Calculated properties

crystal & space group & theory & abs. cross section per particle volume (small sphere in water, 400–700 nm) [μm²/μm³] & abs. cross section per particle volume (small sphere in water, 700–1350 nm) [μm²/μm³] \\
\hline
Pd$_{3}$Pt$_{4}$Zn & #12 & DFT-r2SCAN & 15 & 2.6 \\